First-principles data

Within DFT-PBEsol, vanadium at a substitutional site in W (tungsten) in No. 229 (1-in-32 replacement) is found to have a cell parameter a of 3.148 Å, a mean distance between the dopant and its 8 nearest neighbours of 2.709 Å and a relative change in volume per atom of -0.499 %. The point defect W_Cr in orthorhombic chromium monoboride (1-in-12 replacement) was studied in AM05 (remark: doubtful: it includes the strain energy of another functional's geometry), where its substitution energy E_sub equals 0.47 eV. The neutral point defect C_i in A15 GeTa3 (simulation box of 32 atoms) was studied in DFT (r2SCAN), where its N(E) within ~0.4 eV of EF equals 0.644 states/eV per atom. Within DFT (r2SCAN), B8LaThW2 in No. 38 is found to have a La–neighbour distance averaged over the 18 closest atoms of 2.934 Å. Within DFT-PBE, PdSi2Ti (010) in No. 26 (film thickness 9.5 Å) (remark: doubtful: it includes the strain energy of another functional's geometry) is found to have a surface energy σ of 1.26 J m-2. Within PBE+D3(BJ)+SOC, In2Li in No. 164 is found to have a N(E) within ~0.4 eV of EF of 0.348 states/eV per atom. Si substituting for Sb in hexagonal Ge2Sb2Te5 in P-3m1 (1 in 8) was studied in rVV10 (remark: doubtful), where its substitution energy E_sub equals 0.64 eV. PtRu2 (010) in No. 71 (film thickness 7.6 Å) was studied in BLYP, where its work function Φ equals 4.51 eV. GeO4Sn (100) in No. 65 (film thickness 6.5 Å) was studied in vdW-DF-cx, where its ionisation energy equals 8.05 eV. alpha-BiLi (110) (film thickness 11.8 Å) was studied in DFT-PBEsol, where its work function Φ equals 3.97 eV. Within DFT-PBEsol, CoGeNiSi (001) in No. 11 (film thickness 5.8 Å) is found to have a surface energy σ of 1.94 J m-2. Within PET-MAD-S 1.6+D3(BJ) (machine-learned potential), Cd2MgO3 (11-20) in No. 156 (film thickness 5.2 Å) is found to have a surface energy σ of 1.19 J m-2. The point defect Sb_S in Cd3SSe2 in No. 164 (1-in-4 replacement) was studied in DFT-PBEsol, where its cell parameter a equals 3.965 Å, its lattice parameter c equals 9.738 Å, its mean distance between the dopant and its 6 nearest neighbours equals 2.867 Å and its relative change in volume per atom equals 2.793 %. Within HSE06@PBE, the (11-20) surface of InAl2N3 in P3m1 (4.9 Å film) is found to have an ionisation energy of 5.90 eV. Within DFT-PBEsol, a neutral Ge vacancy (site 1 of 5) in Ge5Si3 in P3m1 (32-atom cell, Ge-rich) is found to have a formation energy E_f of 2.17 eV. Mg3P2 in P-3m1 was studied in PBE0@PBE, where its calculated electronic band gap equals 2.48 eV. Experiment gives Mg3P2 (Ia-3) a band gap of 1.6 eV (approximate value).